Computed values

A neutral C monovacancy (V_C) (site 4 of 4) in Zr₆NbC₇ (space group R3̄m, rhombohedral) (supercell size: 42 atoms, reference: pure elements) was studied in PBEsol, where its energy of formation equals 0.91 eV. Within PBEsol+SOC, La₂AlSi (space group Amm2, orthorhombic) is found to have a lowest zone-center optical phonon frequency (negative if imaginary) of 89.36 cm-1.